C4H6 in C2/m by r2SCAN+D3(BJ) -> mean electron effective mass 0.67 electron masses
BaCu2As2 in P4/nmm by r²SCAN -> density 6.909 g/cm³, mean distance to the nearest neighbour 2.696 Å, lattice constant a 4.435 Å, lattice constant c 10.12 Å, mean distance from the As site to its first shell of neighbours 2.544 Å
dimorphite (As4S3) in Pnma, at 0.5 GPa by PBE0 -> calculated smallest direct gap 3.458 eV
NbAu5 in Cmmm, -1% biaxial strain parallel to (001) by MS0 -> volume 16.9 Å³ per atom